Calculated properties

[LDA] RhCu2 in P-3m1: near-Fermi-level density of states (DOS, window half-width ≈ 0.4 eV) = 0.778 states/eV per atom
[r²SCAN] RhPd, (11-20) surface slab, thickness ≈ 10 Å: workfunction = 4.78 eV
[r²SCAN] RuIrCu2Al8 in P422, point defect Zn_Cu (next to 8 Al and 2 Ru), 1 out of 8: substitution energy = 0.46 eV
[SCAN+rVV10] RhPd8 in I4/mmm, neutral H interstitial, 27-atom cell: near-Fermi-level density of states (DOS, window half-width ≈ 0.4 eV) = 1.631 states/eV per atom